Calculated properties

fluorinated wurtzite ZnO(10-10) with 11.9 F per nm², F atom (bonded to 3 Zn of the surface) of reacted HF (split into F (on Zn) and H (on O)), θ = 0.75 nm⁻² | r2SCAN+rVV10 (remark: the surface is metastable, as it has a lower form; other products may be lower) | length of the shortest bond from fluorine to surface zinc: 1.98 Å | max. F-Zn bond length (adsorbate-substrate): 2.10 Å | height above the topmost non-hydrogen atom of the adsorbate-free surface: -1.5 Å